| crystal | system | theory | electron work function [eV] |
|---|---|---|---|
| intermetallic LaRuZn | (10-10)-cut slab, thickness ≈ 12 Å, indices referred to the ordered cell, Y substituted for the outermost La | PBEsol | 3.14 |